DFT results

Calculations on spinel zinc thiochromite (Fd-3m) with r2SCAN meta-GGA (remark: without LO-TO splitting) yield a highest zone-center phonon frequency of 386 cm-1.
With r2SCAN meta-GGA, we obtain for orthorhombic InScZnS4 (Imma) (T/K = 600) a median free path (heat carriers) of 59 nm, a median speed (heat carriers) of 2.8 km/s and a median lifetime (heat carriers) of 17 ps.